Relaxed structures from a DFT study of In at the coincidence interface of Cu(111) with N-terminated wurtzite AlN(000-1)

They can include metastable forms and reference structures, such as a clean host or a free molecule. Learned potentials proposed many of the starting structures, and made any amorphous part.

A slab (Al36Cu87InN36, net moment 2.9 μB), relaxed in r2SCAN with the first 31 atoms held:
160
Lattice="8.849 2.1896 0 -6.3207 6.5687 0 0 0 35.87" pbc="T T F"
N 1.267 1.196 14.029
N 4.219 1.945 14.029
N 7.164 2.667 14.021
N -0.851 3.387 14.015
N 2.095 4.127 14.029
N 5.051 4.865 14.015
N -2.94 5.584 14.015
N -0.003 6.316 14.021
N 2.949 7.043 14.021
Al 0.829 2.896 14.648
Al 3.787 3.656 14.648
Al -3.355 7.284 14.648
Al -4.211 4.38 14.658
Al 6.729 4.367 14.658
Al -1.257 5.089 14.658
Al 1.676 5.836 14.672
Al -0.412 8.021 14.672
Al 2.525 8.737 14.672
Cu -0.004 0.984 17.049
Cu 6.314 3.134 16.995
Cu -1.249 3.168 16.955
Cu -2.552 5.348 16.955
Cu 0.017 5.346 16.995
Cu 2.546 5.334 17.049
Cu 5.061 5.319 16.955
Cu -5.071 5.355 16.995
Cu -1.282 7.519 17.049
Cu 1.263 7.531 16.978
Cu 2.513 0.97 17.111
Cu 3.792 3.136 17.111
Cu 1.276 3.161 17.111
In 0.409 4.66 4.923
N 0.826 2.971 6.473
N -1.182 5.064 6.488
N 1.627 5.76 6.487
N 4.64 6.535 6.497
N -0.417 7.993 6.559
N -3.366 7.275 6.682
N 2.528 8.734 6.681
N 3.786 3.623 6.766
N 6.752 4.357 6.765
Al -2.92 5.499 6.939
Al 2.961 6.954 6.939
Al 1.245 1.278 7.016
Al 4.29 1.899 7.093
Al 7.111 2.597 7.091
Al 5.041 4.913 7.082
Al -0.011 6.356 7.127
Al -0.819 3.405 7.169
Al 2.079 4.122 7.171
N 1.261 1.217 8.969
N 4.206 1.939 9.033
N 7.167 2.67 9.03
N 5.056 4.848 9.027
N -2.93 5.588 8.952
N 0.001 6.308 9.045
N 2.93 7.038 8.951
N -0.838 3.394 9.06
N 2.101 4.123 9.061
Al -4.219 4.387 9.524
Al 0.844 2.898 9.629
Al 3.795 3.637 9.615
Al 6.737 4.364 9.611
Al -1.271 5.108 9.604
Al 1.687 5.841 9.607
Al -3.374 7.275 9.563
Al -0.422 8.016 9.592
Al 2.535 8.737 9.562
N 0.843 2.901 11.534
N 3.79 3.64 11.53
N 6.737 4.367 11.523
N -1.267 5.098 11.519
N 1.689 5.832 11.523
N 4.633 6.567 11.478
N -3.375 7.286 11.5
N -0.423 8.019 11.516
N 2.532 8.747 11.496
Al 1.265 1.195 12.107
Al 4.213 1.934 12.1
Al 7.165 2.663 12.096
Al -0.85 3.393 12.1
Al 2.105 4.129 12.11
Al 5.052 4.868 12.089
Al -2.953 5.583 12.089
Al -0.001 6.316 12.1
Al 2.955 7.048 12.095
Cu -0.01 2.425 19.12
Cu 5.067 2.41 19.132
Cu 7.58 2.412 19.11
Cu -3.805 4.604 19.065
Cu -1.27 4.618 19.068
Cu 1.261 4.626 19.132
Cu 3.797 4.613 19.119
Cu 6.325 4.606 19.065
Cu -5.076 6.79 19.131
Cu -2.535 6.789 19.119
Cu 0.002 6.802 19.11
Cu 2.518 6.802 19.111
Cu 2.524 2.418 19.16
Cu -2.539 3.875 21.137
Cu -1.28 1.686 21.162
Cu 1.25 1.682 21.182
Cu 3.791 1.682 21.183
Cu 6.317 1.684 21.182
Cu -0.017 3.878 21.166
Cu 2.518 3.882 21.18
Cu 5.052 3.88 21.165
Cu -3.798 6.055 21.166
Cu -1.268 6.06 21.165
Cu 1.252 6.07 21.182
Cu 3.784 6.07 21.163
Cu 2.515 8.251 21.181
Cu 2.518 0.95 23.23
Cu -0.016 0.954 23.234
Cu -1.283 3.148 23.232
Cu 1.249 3.144 23.233
Cu 3.781 3.148 23.228
Cu 6.308 3.15 23.233
Cu -5.069 5.331 23.239
Cu -2.539 5.325 23.235
Cu -0.019 5.331 23.247
Cu 2.513 5.336 23.235
Cu 5.044 5.338 23.23
Cu -1.274 7.52 23.237
Cu 1.251 7.523 23.248
Cu -0.02 2.415 25.287
Cu 2.515 2.409 25.284
Cu 5.04 2.418 25.285
Cu 7.57 2.419 25.295
Cu -3.809 4.596 25.309
Cu -1.284 4.596 25.329
Cu 1.24 4.597 25.299
Cu 3.774 4.602 25.291
Cu 6.302 4.606 25.301
Cu -5.066 6.787 25.289
Cu -2.541 6.781 25.289
Cu -0.021 6.786 25.308
Cu 2.507 6.777 25.303
Cu 1.233 1.679 27.317
Cu 3.777 1.662 27.314
Cu 6.307 1.675 27.323
Cu 2.513 3.884 27.328
Cu 2.513 8.238 27.313
Cu -1.285 1.727 27.366
Cu -2.547 3.866 27.401
Cu -0.039 3.871 27.397
Cu 5.049 3.901 27.36
Cu -3.774 6.029 27.374
Cu -1.289 6.031 27.402
Cu 1.202 6.035 27.381
Cu 3.803 6.049 27.372
Cu 2.516 0.946 29.335
Cu -0.004 0.955 29.334
Cu 1.316 3.103 29.316
Cu 3.776 3.144 29.341
Cu 6.322 3.105 29.315
Cu 2.508 5.328 29.321
Cu -5.133 5.357 29.321
Cu 1.25 7.533 29.349
Cu -1.286 7.591 29.314

A slab (Al36Cu87InN36, net moment 5.9 μB), relaxed in r2SCAN with the first 31 atoms held:
160
Lattice="8.849 2.1896 0 -6.3207 6.5687 0 0 0 35.87" pbc="T T F"
N 1.267 1.196 14.029
N 4.219 1.945 14.029
N 7.164 2.667 14.021
N -0.851 3.387 14.015
N 2.095 4.127 14.029
N 5.051 4.865 14.015
N -2.94 5.584 14.015
N -0.003 6.316 14.021
N 2.949 7.043 14.021
Al 0.829 2.896 14.648
Al 3.787 3.656 14.648
Al -3.355 7.284 14.648
Al -4.211 4.38 14.658
Al 6.729 4.367 14.658
Al -1.257 5.089 14.658
Al 1.676 5.836 14.672
Al -0.412 8.021 14.672
Al 2.525 8.737 14.672
Cu -0.004 0.984 17.049
Cu 6.314 3.134 16.995
Cu -1.249 3.168 16.955
Cu -2.552 5.348 16.955
Cu 0.017 5.346 16.995
Cu 2.546 5.334 17.049
Cu 5.061 5.319 16.955
Cu -5.071 5.355 16.995
Cu -1.282 7.519 17.049
Cu 1.263 7.531 16.978
Cu 2.513 0.97 17.111
Cu 3.792 3.136 17.111
Cu 1.276 3.161 17.111
N 0.842 2.909 6.502
N 4.634 6.559 6.502
N -0.423 8.018 6.501
N 3.791 3.639 6.729
N 6.741 4.369 6.729
N -1.265 5.098 6.729
N 1.684 5.828 6.728
N -3.372 7.289 6.729
N 2.527 8.749 6.728
Al 1.244 1.284 7.069
Al 4.29 1.914 7.068
Al 7.104 2.61 7.066
Al -0.767 3.373 7.067
Al 2.047 4.07 7.069
Al 5.036 4.933 7.067
Al -3.008 5.53 7.067
Al -0.021 6.393 7.066
Al 3.025 7.023 7.066
N 1.265 1.201 9.017
N 4.208 1.938 9.017
N 7.166 2.669 9.015
N -0.848 3.396 9.016
N 2.109 4.129 9.018
N 5.055 4.851 9.016
N -2.947 5.59 9.016
N 0.001 6.311 9.015
N 2.943 7.047 9.015
Al 0.842 2.908 9.585
Al 3.79 3.639 9.596
Al 6.74 4.368 9.592
Al -1.264 5.098 9.592
Al 1.685 5.829 9.594
Al 4.634 6.56 9.58
Al -3.372 7.289 9.596
Al -0.423 8.018 9.583
Al 2.527 8.748 9.594
N 0.841 2.907 11.512
N 3.789 3.64 11.519
N 6.738 4.367 11.511
N -1.262 5.097 11.512
N 1.685 5.829 11.515
N 4.634 6.562 11.505
N -3.37 7.29 11.519
N -0.423 8.017 11.508
N 2.526 8.749 11.515
Al 1.263 1.203 12.104
Al 4.216 1.938 12.104
Al 7.161 2.665 12.099
Al -0.847 3.392 12.094
Al 2.102 4.127 12.104
Al 5.054 4.86 12.094
Al -2.947 5.584 12.094
Al -0.001 6.315 12.099
Al 2.949 7.046 12.099
Cu -0.01 2.424 19.121
Cu 5.068 2.409 19.132
Cu 7.58 2.411 19.11
Cu -3.802 4.604 19.065
Cu -1.268 4.617 19.066
Cu 1.262 4.624 19.129
Cu 3.799 4.612 19.118
Cu 6.327 4.605 19.065
Cu -5.075 6.79 19.132
Cu -2.533 6.788 19.12
Cu 0.003 6.8 19.111
Cu 2.519 6.803 19.109
Cu 2.525 2.418 19.161
Cu -2.534 3.875 21.135
Cu -1.275 1.683 21.162
Cu 1.255 1.679 21.186
Cu 3.793 1.68 21.186
Cu 6.317 1.679 21.181
Cu -0.011 3.877 21.164
Cu 2.523 3.883 21.181
Cu 5.056 3.879 21.162
Cu -3.797 6.056 21.168
Cu -1.267 6.057 21.165
Cu 1.257 6.066 21.177
Cu 3.788 6.072 21.16
Cu 2.516 8.249 21.182
Cu -0.012 0.949 23.239
Cu 2.521 0.946 23.243
Cu -1.273 3.143 23.223
Cu 1.258 3.143 23.229
Cu 3.787 3.145 23.229
Cu 6.311 3.141 23.23
Cu -5.068 5.332 23.244
Cu -2.539 5.324 23.237
Cu -0.013 5.329 23.241
Cu 2.521 5.339 23.233
Cu 5.05 5.338 23.219
Cu -1.274 7.511 23.245
Cu 1.25 7.513 23.246
Cu -0.003 2.412 25.284
Cu 2.524 2.408 25.29
Cu 5.045 2.406 25.288
Cu 7.575 2.397 25.289
Cu -3.812 4.597 25.31
Cu -1.278 4.596 25.311
Cu 1.255 4.603 25.291
Cu 3.783 4.607 25.281
Cu 6.313 4.604 25.276
Cu -5.067 6.779 25.311
Cu -2.544 6.77 25.313
Cu -0.024 6.776 25.32
Cu 2.507 6.787 25.313
Cu -1.27 1.677 27.311
Cu 1.256 1.663 27.334
Cu 3.788 1.652 27.333
Cu 6.315 1.67 27.341
Cu 2.519 3.874 27.326
Cu 5.051 3.87 27.314
Cu -2.551 3.882 27.366
Cu -0.008 3.883 27.354
Cu -3.801 6.026 27.422
Cu -1.291 6.021 27.435
Cu 1.221 6.048 27.384
Cu 3.768 6.082 27.369
Cu 2.545 8.231 27.384
Cu 2.541 1.009 29.335
Cu 2.491 5.319 29.328
Cu 4.985 5.278 29.336
Cu 1.251 7.547 29.334
Cu -1.272 7.595 29.343
Cu 0.008 0.962 29.354
Cu 1.304 3.129 29.368
Cu 6.315 3.139 29.386
Cu 3.781 3.15 29.385
In -1.278 3.373 29.748

A slab (Al36Cu88InN36, net moment 4.9 μB), relaxed in r2SCAN with the first 31 atoms held:
161
Lattice="8.849 2.1896 0 -6.3207 6.5687 0 0 0 35.87" pbc="T T F"
N 1.267 1.196 14.029
N 4.219 1.945 14.029
N 7.164 2.667 14.021
N -0.851 3.387 14.015
N 2.095 4.127 14.029
N 5.051 4.865 14.015
N -2.94 5.584 14.015
N -0.003 6.316 14.021
N 2.949 7.043 14.021
Al 0.829 2.896 14.648
Al 3.787 3.656 14.648
Al -3.355 7.284 14.648
Al -4.211 4.38 14.658
Al 6.729 4.367 14.658
Al -1.257 5.089 14.658
Al 1.676 5.836 14.672
Al -0.412 8.021 14.672
Al 2.525 8.737 14.672
Cu -0.004 0.984 17.049
Cu 6.314 3.134 16.995
Cu -1.249 3.168 16.955
Cu -2.552 5.348 16.955
Cu 0.017 5.346 16.995
Cu 2.546 5.334 17.049
Cu 5.061 5.319 16.955
Cu -5.071 5.355 16.995
Cu -1.282 7.519 17.049
Cu 1.263 7.531 16.978
Cu 2.513 0.97 17.111
Cu 3.792 3.136 17.111
Cu 1.276 3.161 17.111
In 0.038 6.154 4.861
N 0.842 2.91 6.489
N -1.191 5.166 6.515
N 1.588 5.854 6.514
N 4.636 6.552 6.519
N -0.398 7.918 6.489
N 3.789 3.632 6.71
N 6.745 4.364 6.71
N -3.37 7.276 6.701
N 2.531 8.736 6.7
Al -0.782 3.437 6.998
Al 2.031 4.134 6.999
Al -2.934 5.512 6.996
Al 2.968 6.973 6.996
Al 1.245 1.281 7.058
Al 4.285 1.901 7.057
Al 7.115 2.601 7.055
Al 5.038 4.923 7.079
Al -0.003 6.327 7.352
N 1.265 1.2 9.004
N 4.225 1.933 9
N 7.153 2.656 8.997
N -0.852 3.406 8.984
N 2.107 4.14 8.985
N 5.056 4.848 9.016
N -2.933 5.589 8.983
N 2.931 7.04 8.982
N -0.001 6.317 9.172
Al 4.631 6.571 9.54
Al 0.84 2.916 9.552
Al 3.782 3.639 9.576
Al 6.747 4.372 9.572
Al -1.288 5.077 9.63
Al 1.716 5.821 9.633
Al -3.369 7.28 9.574
Al 2.529 8.739 9.572
Al 5.892 1.473 9.652
N 5.895 1.46 11.545
N 0.841 2.909 11.497
N 3.787 3.637 11.507
N 6.741 4.365 11.5
N -1.27 5.089 11.535
N 1.696 5.826 11.538
N 4.633 6.565 11.486
N -3.368 7.289 11.506
N 2.524 8.747 11.502
Al 1.263 1.205 12.089
Al 4.207 1.941 12.112
Al 7.167 2.672 12.108
Al -0.844 3.385 12.096
Al 2.104 4.12 12.106
Al 5.053 4.862 12.079
Al -2.955 5.583 12.095
Al 0 6.312 12.1
Al 2.957 7.049 12.101
Cu -0.009 2.426 19.12
Cu 5.068 2.409 19.133
Cu 7.581 2.412 19.109
Cu -3.803 4.605 19.062
Cu -1.267 4.618 19.063
Cu 1.264 4.627 19.133
Cu 3.799 4.612 19.121
Cu 6.326 4.604 19.063
Cu -5.075 6.793 19.132
Cu -2.533 6.79 19.121
Cu 0.005 6.802 19.11
Cu 2.52 6.804 19.11
Cu 2.526 2.42 19.165
Cu -2.535 3.874 21.125
Cu -1.278 1.681 21.159
Cu 1.251 1.683 21.188
Cu 3.792 1.68 21.189
Cu 6.319 1.68 21.183
Cu -0.012 3.879 21.164
Cu 2.523 3.882 21.189
Cu 5.056 3.877 21.165
Cu -3.8 6.058 21.164
Cu -1.264 6.059 21.16
Cu 1.259 6.071 21.183
Cu 3.787 6.072 21.16
Cu 2.516 8.252 21.183
Cu -0.017 0.952 23.242
Cu 2.514 0.951 23.24
Cu -1.278 3.143 23.21
Cu 3.789 3.141 23.239
Cu 6.312 3.139 23.24
Cu 1.255 3.15 23.239
Cu -5.071 5.336 23.242
Cu -2.535 5.33 23.211
Cu -0.005 5.337 23.242
Cu 2.522 5.343 23.242
Cu 5.049 5.338 23.211
Cu -1.267 7.516 23.242
Cu 1.255 7.523 23.258
Cu -0.013 2.412 25.276
Cu 2.516 2.41 25.297
Cu 5.053 2.401 25.312
Cu 7.575 2.397 25.327
Cu -3.801 4.602 25.273
Cu -1.275 4.594 25.273
Cu 1.254 4.612 25.313
Cu 3.784 4.6 25.277
Cu 6.305 4.6 25.271
Cu -5.079 6.784 25.314
Cu -2.542 6.785 25.28
Cu -0.004 6.796 25.33
Cu 2.505 6.793 25.329
Cu -1.299 1.677 27.309
Cu 1.234 1.681 27.338
Cu 3.786 1.656 27.339
Cu -2.539 3.864 27.328
Cu -0.015 3.853 27.346
Cu 2.532 3.88 27.338
Cu 5.038 3.875 27.346
Cu -1.266 6.032 27.315
Cu 3.793 6.074 27.311
Cu -3.792 6.055 27.353
Cu 6.302 1.708 27.454
Cu 1.227 6.034 27.459
Cu 2.547 8.235 27.457
Cu 2.438 0.939 29.336
Cu -0.145 1.123 29.327
Cu 3.834 3.079 29.335
Cu 1.279 3.217 29.335
Cu -3.826 4.574 29.308
Cu -1.266 4.61 29.308
Cu 6.33 4.567 29.308
Cu 2.729 5.36 29.328
Cu -1.356 7.316 29.328
Cu 1.25 7.521 29.381

A slab (Al36Cu87InN36, net moment 5.9 μB), relaxed in r2SCAN with the first 31 atoms held:
160
Lattice="8.849 2.1896 0 -6.3207 6.5687 0 0 0 35.87" pbc="T T F"
N 1.267 1.196 14.029
N 4.219 1.945 14.029
N 7.164 2.667 14.021
N -0.851 3.387 14.015
N 2.095 4.127 14.029
N 5.051 4.865 14.015
N -2.94 5.584 14.015
N -0.003 6.316 14.021
N 2.949 7.043 14.021
Al 0.829 2.896 14.648
Al 3.787 3.656 14.648
Al -3.355 7.284 14.648
Al -4.211 4.38 14.658
Al 6.729 4.367 14.658
Al -1.257 5.089 14.658
Al 1.676 5.836 14.672
Al -0.412 8.021 14.672
Al 2.525 8.737 14.672
Cu -0.004 0.984 17.049
Cu 6.314 3.134 16.995
Cu -1.249 3.168 16.955
Cu -2.552 5.348 16.955
Cu 0.017 5.346 16.995
Cu 2.546 5.334 17.049
Cu 5.061 5.319 16.955
Cu -5.071 5.355 16.995
Cu -1.282 7.519 17.049
Cu 1.263 7.531 16.978
Cu 2.513 0.97 17.111
Cu 3.792 3.136 17.111
Cu 1.276 3.161 17.111
N 0.842 2.909 6.502
N 4.634 6.559 6.502
N -0.423 8.018 6.501
N 3.791 3.639 6.729
N 6.741 4.369 6.729
N -1.265 5.098 6.729
N 1.684 5.828 6.728
N -3.372 7.289 6.729
N 2.527 8.748 6.728
Al 1.244 1.284 7.069
Al 4.29 1.914 7.068
Al 7.104 2.61 7.066
Al -0.767 3.373 7.067
Al 2.047 4.07 7.069
Al 5.036 4.933 7.067
Al -3.008 5.53 7.067
Al -0.02 6.393 7.066
Al 3.025 7.023 7.066
N 1.265 1.201 9.018
N 4.208 1.938 9.017
N 7.166 2.669 9.015
N -0.848 3.396 9.016
N 2.109 4.129 9.017
N 5.055 4.851 9.016
N -2.947 5.59 9.016
N 0.001 6.311 9.015
N 2.943 7.047 9.015
Al 0.842 2.908 9.585
Al 3.79 3.639 9.596
Al 6.74 4.368 9.592
Al -1.264 5.098 9.592
Al 1.685 5.829 9.594
Al 4.634 6.56 9.58
Al -3.372 7.289 9.596
Al -0.423 8.018 9.583
Al 2.527 8.748 9.594
N 0.841 2.907 11.512
N 3.789 3.64 11.519
N 6.737 4.367 11.511
N -1.262 5.097 11.512
N 1.685 5.829 11.515
N 4.634 6.562 11.505
N -3.37 7.29 11.519
N -0.423 8.017 11.508
N 2.526 8.749 11.515
Al 1.263 1.203 12.104
Al 4.216 1.938 12.104
Al 7.161 2.665 12.099
Al -0.847 3.392 12.094
Al 2.102 4.127 12.104
Al 5.054 4.86 12.094
Al -2.947 5.584 12.094
Al 0 6.315 12.099
Al 2.949 7.046 12.099
Cu -0.009 2.424 19.119
Cu 5.069 2.408 19.133
Cu 7.581 2.409 19.108
Cu -3.803 4.603 19.064
Cu -1.268 4.616 19.063
Cu 1.264 4.624 19.134
Cu 3.798 4.61 19.12
Cu 6.326 4.603 19.063
Cu -5.075 6.79 19.13
Cu -2.531 6.788 19.121
Cu 0.005 6.799 19.112
Cu 2.519 6.801 19.109
Cu 2.527 2.418 19.162
Cu -2.534 3.872 21.129
Cu -1.278 1.68 21.158
Cu 1.253 1.68 21.182
Cu 3.796 1.679 21.186
Cu 6.321 1.678 21.183
Cu -0.014 3.875 21.164
Cu 2.524 3.88 21.187
Cu 5.056 3.877 21.166
Cu -3.798 6.055 21.163
Cu -1.264 6.057 21.164
Cu 1.26 6.067 21.186
Cu 3.789 6.068 21.16
Cu 2.518 8.249 21.179
Cu 2.521 0.948 23.23
Cu -0.016 0.95 23.233
Cu -1.278 3.137 23.221
Cu 1.252 3.143 23.232
Cu 3.79 3.14 23.239
Cu 6.312 3.139 23.236
Cu -5.066 5.329 23.236
Cu -2.537 5.322 23.22
Cu -0.008 5.327 23.243
Cu 2.525 5.333 23.244
Cu 5.05 5.333 23.223
Cu -1.266 7.512 23.243
Cu 1.257 7.517 23.256
Cu -0.014 2.409 25.289
Cu 2.519 2.408 25.288
Cu 5.056 2.399 25.302
Cu 7.574 2.406 25.307
Cu -3.809 4.592 25.297
Cu -1.282 4.588 25.291
Cu 1.253 4.598 25.304
Cu 3.789 4.596 25.297
Cu 6.309 4.592 25.293
Cu -5.069 6.787 25.285
Cu -2.54 6.777 25.281
Cu -0.012 6.779 25.322
Cu 2.52 6.782 25.314
Cu 1.256 1.674 27.328
Cu 3.804 1.657 27.337
Cu -2.553 3.846 27.345
Cu 2.517 3.868 27.335
Cu -3.818 6.053 27.34
Cu -1.294 1.663 27.359
Cu 6.331 1.67 27.398
Cu 5.056 3.826 27.361
Cu -0.015 3.879 27.355
Cu -1.282 6.028 27.363
Cu 1.235 6.043 27.391
Cu 3.779 6.072 27.387
Cu 2.548 8.245 27.356
Cu -0.007 0.989 29.325
Cu -1.286 3.156 29.332
Cu -2.656 5.257 29.337
Cu 2.531 5.287 29.348
Cu 5.051 5.252 29.345
Cu 1.417 7.512 29.339
Cu 2.504 0.941 29.356
Cu 1.238 3.119 29.353
Cu 3.722 3.139 29.364
In -1.156 7.452 29.808

A slab (Al36Cu87InN36, net moment 5.9 μB), relaxed in r2SCAN with the first 31 atoms held:
160
Lattice="8.849 2.1896 0 -6.3207 6.5687 0 0 0 35.87" pbc="T T F"
N 1.267 1.196 14.029
N 4.219 1.945 14.029
N 7.164 2.667 14.021
N -0.851 3.387 14.015
N 2.095 4.127 14.029
N 5.051 4.865 14.015
N -2.94 5.584 14.015
N -0.003 6.316 14.021
N 2.949 7.043 14.021
Al 0.829 2.896 14.648
Al 3.787 3.656 14.648
Al -3.355 7.284 14.648
Al -4.211 4.38 14.658
Al 6.729 4.367 14.658
Al -1.257 5.089 14.658
Al 1.676 5.836 14.672
Al -0.412 8.021 14.672
Al 2.525 8.737 14.672
Cu -0.004 0.984 17.049
Cu 6.314 3.134 16.995
Cu -1.249 3.168 16.955
Cu -2.552 5.348 16.955
Cu 0.017 5.346 16.995
Cu 2.546 5.334 17.049
Cu 5.061 5.319 16.955
Cu -5.071 5.355 16.995
Cu -1.282 7.519 17.049
Cu 1.263 7.531 16.978
Cu 2.513 0.97 17.111
Cu 3.792 3.136 17.111
Cu 1.276 3.161 17.111
N 0.842 2.909 6.502
N 4.634 6.559 6.502
N -0.423 8.019 6.501
N 3.791 3.639 6.729
N 6.74 4.369 6.729
N -1.265 5.098 6.728
N 1.684 5.829 6.728
N -3.372 7.289 6.729
N 2.527 8.748 6.728
Al 1.244 1.284 7.069
Al 4.29 1.914 7.068
Al 7.104 2.61 7.066
Al -0.767 3.373 7.067
Al 2.048 4.07 7.069
Al 5.036 4.934 7.067
Al -3.008 5.53 7.067
Al -0.021 6.393 7.066
Al 3.025 7.023 7.066
N 1.265 1.201 9.017
N 4.208 1.938 9.017
N 7.166 2.669 9.015
N -0.848 3.396 9.016
N 2.109 4.129 9.017
N 5.055 4.851 9.016
N -2.947 5.59 9.016
N 0 6.311 9.015
N 2.943 7.047 9.015
Al 0.842 2.909 9.585
Al 3.79 3.639 9.596
Al 6.74 4.368 9.592
Al -1.264 5.098 9.592
Al 1.684 5.829 9.594
Al 4.634 6.56 9.58
Al -3.372 7.289 9.596
Al -0.423 8.018 9.583
Al 2.527 8.748 9.594
N 0.842 2.907 11.512
N 3.789 3.64 11.519
N 6.738 4.367 11.511
N -1.262 5.097 11.512
N 1.685 5.829 11.515
N 4.634 6.562 11.505
N -3.37 7.29 11.519
N -0.423 8.017 11.508
N 2.526 8.749 11.515
Al 1.263 1.203 12.104
Al 4.216 1.938 12.104
Al 7.161 2.665 12.099
Al -0.847 3.392 12.094
Al 2.102 4.127 12.104
Al 5.054 4.86 12.094
Al -2.947 5.584 12.094
Al -0.001 6.315 12.099
Al 2.949 7.046 12.099
Cu -0.011 2.424 19.117
Cu 5.067 2.409 19.134
Cu 7.581 2.409 19.107
Cu -3.805 4.605 19.065
Cu -1.268 4.617 19.058
Cu 1.263 4.626 19.133
Cu 3.798 4.613 19.123
Cu 6.324 4.603 19.065
Cu -5.075 6.793 19.135
Cu -2.535 6.791 19.121
Cu 0.004 6.8 19.108
Cu 2.52 6.803 19.111
Cu 2.524 2.423 19.165
Cu -2.533 3.877 21.122
Cu -1.277 1.677 21.155
Cu 1.252 1.684 21.19
Cu 3.787 1.684 21.189
Cu 6.32 1.679 21.18
Cu -0.011 3.874 21.155
Cu 2.523 3.889 21.195
Cu 5.054 3.879 21.166
Cu -3.8 6.061 21.17
Cu -1.265 6.059 21.153
Cu 1.261 6.072 21.181
Cu 3.788 6.076 21.17
Cu 2.519 8.251 21.184
Cu -0.016 0.949 23.245
Cu -1.277 3.131 23.202
Cu 1.253 3.147 23.239
Cu 6.309 3.139 23.233
Cu 3.784 3.153 23.245
Cu -2.533 5.331 23.212
Cu -0.004 5.322 23.216
Cu 5.056 5.343 23.215
Cu -1.276 7.522 23.222
Cu 2.511 0.955 23.256
Cu -5.07 5.342 23.258
Cu 2.524 5.353 23.257
Cu 1.26 7.521 23.254
Cu -0.013 2.395 25.286
Cu 2.516 2.424 25.317
Cu 5.04 2.411 25.297
Cu 7.571 2.389 25.316
Cu -3.792 4.622 25.28
Cu -1.263 4.561 25.252
Cu 1.268 4.616 25.305
Cu 3.802 4.641 25.289
Cu 6.306 4.59 25.278
Cu -5.096 6.79 25.348
Cu -2.533 6.789 25.282
Cu -0.013 6.75 25.253
Cu 2.488 6.811 25.377
Cu -1.334 1.637 27.331
Cu -2.525 3.849 27.33
Cu 0.077 3.818 27.319
Cu 2.613 3.961 27.313
Cu -1.252 5.926 27.269
Cu -3.813 6.12 27.336
Cu 3.807 6.205 27.341
Cu -0.042 8.1 27.268
Cu 3.796 1.646 27.353
Cu 1.264 1.717 27.379
Cu 5.054 3.862 27.381
Cu 2.498 8.326 27.635
In 1.226 6.116 28.71
Cu 2.44 1.011 29.369
Cu -0.179 1.888 29.384
Cu 6.795 2.369 29.359
Cu 1.684 3.431 29.407
Cu -0.94 4.378 29.382
Cu 6.181 4.717 29.429
Cu -3.333 4.968 29.358
Cu 3.716 5.084 29.379
Cu -1.454 6.966 29.362
Cu 4.276 2.772 29.468
